YSeI (space group #59), biaxial ε∥ = -2%, (001) plane by rVV10 -> cell volume per atom 35 Å³/atom
LaSnO (space group #129) by MACE-MPA-0 (machine-learned potential) -> cell volume per atom 23 Å³/atom
Rb₃ZnF₆ (space group #2) by HSE06 hybrid DFT (remark: doubtful: this method may have relaxed the cell to another structure than the given one) -> density of states within about 0.2 eV of the Fermi energy 0.560 states/eV per atom
NbTiMo4 (space group Cmm2) by r2SCAN meta-GGA -> cell volume per atom 16 Å³/atom